Crystal	Case	Functional	Shortest Al–N bond [Å]	Longest Al–N bond [Å]	Bond length between surface Al and adsorbate O [Å]
bare AlN(10-10)	surface Al atom (bonded to 3 N, and to O of the adsorbate; 0.1 Å above the adsorbate-free surface's top heavy atom) beside intact adsorbed CO2, coverage 1.08 per nm²	r²SCAN+rVV10	1.81	1.90	2.04